Simulation summary

When Sn on Si's site in alpha-quartz SiO2 in P3221 (charge -1, spin 1/2, about C1 symmetry, nucleus: O with 2 Si at 1.60 to 1.64 Å, 3.31 Å from the atom with the most spin) is calculated with DD-PBE0 on HSE06 geometries (remark: a lower, rearranged state exists), the a_iso(¹⁷O) is -15.9 MHz, the ¹⁷O anisotropic hfi parameter (A∥ − a)/2 is -1.34 MHz, the e²qQ/h for ¹⁷O is -5.63 MHz and the spin density integrated over the atom's Voronoi cell is 0.029 electrons.